Relaxed structures from a DFT study of Mn on Ti's site in TiO2 (P42/mnm)

They can include metastable forms, forms that only their symmetry keeps from distorting, and reference structures, such as a clean host or a free molecule. Many lattices were held, and may come from another functional. Learned potentials proposed many of the starting structures, and made any amorphous part.

A supercell with the defect (1 Mn, 96 O and 47 Ti atoms, charge -1, net moment 4 μB), relaxed in HSE06:
144
Lattice="0 9.1924 8.8595 9.1924 0 -8.8595 0 9.1924 -8.8595" pbc="T T T"
O 7.781 7.782 -14.764
Ti 9.179 9.199 -14.816
O 8.299 5.488 -13.288
O 5.488 8.3 -13.288
O 8.298 10.087 -13.289
O 7.788 7.788 -11.808
Ti 4.582 9.178 -11.81
Ti 9.191 9.19 -11.841
O 6.003 10.597 -11.816
O 7.789 12.383 -11.816
Ti 9.188 13.786 -11.808
O 8.301 5.489 -10.334
Ti 6.899 6.894 -10.338
O 5.489 8.3 -10.335
O 3.713 10.092 -10.34
O 8.296 10.089 -10.335
Ti 6.894 11.469 -10.344
O 5.492 12.893 -10.346
O 8.292 14.671 -10.34
O 7.794 3.187 -8.86
Ti 4.595 4.595 -8.858
O 6.001 6.002 -8.86
O 3.187 7.795 -8.86
O 7.789 7.789 -8.86
Ti 4.6 9.188 -8.856
O 6 10.598 -8.86
O 7.787 12.386 -8.859
Ti 4.599 13.787 -8.86
Ti 9.172 13.765 -8.854
O 8.298 0.895 -7.379
Ti 6.907 2.303 -7.393
O 5.493 3.7 -7.387
O 3.7 5.492 -7.387
O 8.301 5.49 -7.385
Ti 2.273 6.909 -7.389
Ti 6.891 6.899 -7.375
O 0.892 8.3 -7.379
O 5.489 8.3 -7.385
O 3.714 10.092 -7.379
O 8.296 10.088 -7.385
Ti 2.291 11.497 -7.401
Ti 6.898 11.476 -7.376
O 5.492 12.892 -7.374
O 8.293 14.671 -7.379
Ti 6.884 16.092 -7.401
O 6.002 1.399 -5.909
O 3.192 3.192 -5.913
O 7.793 3.19 -5.91
Ti 4.589 4.608 -5.91
O 1.398 6.005 -5.91
O 6.001 6.001 -5.914
O 3.188 7.795 -5.91
O 7.788 7.788 -5.911
Ti 4.577 9.195 -5.904
O 1.411 10.604 -5.905
O 6.003 10.597 -5.904
O 3.201 12.394 -5.882
O 7.789 12.382 -5.904
Ti 4.595 13.784 -5.906
Ti 9.185 13.799 -5.903
O 5.991 15.183 -5.883
O 3.704 0.893 -4.431
Ti 2.311 2.306 -4.414
Ti 6.889 2.303 -4.431
O 0.893 3.704 -4.431
O 5.494 3.699 -4.443
O 3.699 5.494 -4.443
O 8.3 5.489 -4.431
Ti 2.29 6.903 -4.427
Ti 6.896 6.893 -4.414
O 0.895 8.297 -4.428
O 5.489 8.3 -4.43
O 3.704 10.085 -4.429
O 8.297 10.088 -4.432
Ti 2.299 11.494 -4.442
Ti 6.904 11.483 -4.43
O 0.893 12.896 -4.429
O 5.494 12.891 -4.417
O 3.699 14.686 -4.417
Ti 2.297 16.083 -4.426
Ti 6.888 16.077 -4.441
O 3.202 3.202 -2.978
Ti 0.014 4.586 -2.952
Ti 4.602 4.602 -2.952
O 1.404 6.003 -2.957
O 5.991 5.991 -2.978
O 3.19 7.789 -2.956
O 7.781 7.781 -2.955
Ti 4.616 9.192 -2.954
O 6.004 10.591 -2.95
Ti 4.6 13.781 -2.951
O 3.19 16.986 -2.95
O 1.405 10.597 -2.949
O 3.192 12.384 -2.946
O 7.794 12.381 -2.95
O 1.399 15.196 -2.95
O 6.001 15.193 -2.947
Ti 2.306 2.298 -1.454
O 0.901 3.714 -1.481
O 3.701 5.493 -1.487
Ti 2.3 6.908 -1.479
Ti 6.896 6.894 -1.455
O 0.897 8.297 -1.475
O 5.479 8.293 -1.48
O 3.704 10.085 -1.474
O 8.3 10.086 -1.48
Ti 2.296 11.488 -1.48
Ti 6.913 11.486 -1.47
O 0.892 12.896 -1.475
O 5.493 12.892 -1.473
O 3.699 14.685 -1.473
Ti 2.286 16.081 -1.464
O 0.894 17.492 -1.481
Mn 0 0 0
O 1.479 1.479 0
O 3.218 3.219 0
Ti 0.015 4.625 0.001
O 1.405 6 -0.001
O 5.973 5.975 0
O 7.713 7.714 0
O 3.193 7.787 0
Ti 0.001 9.189 0.002
Ti 4.59 9.205 -0.001
O 1.403 10.597 0
O 6.004 10.59 0
O 3.191 12.384 -0.001
O 1.397 15.199 0
O 0.9 3.714 1.481
O 3.701 5.493 1.486
Ti 2.305 6.909 1.487
O 0.896 8.297 1.475
O 5.479 8.293 1.481
O 3.704 10.085 1.475
Ti 2.291 11.491 1.483
O 0.892 12.896 1.475
O 1.404 10.597 2.948
Ti 0.002 4.597 2.956
O 1.403 6.003 2.956
O 3.189 7.789 2.956
Ti 0.005 9.193 2.985
Ti 4.61 9.201 2.955
O 0.895 8.297 4.428
O 1.411 10.603 5.904
Ti 0.011 9.194 5.963
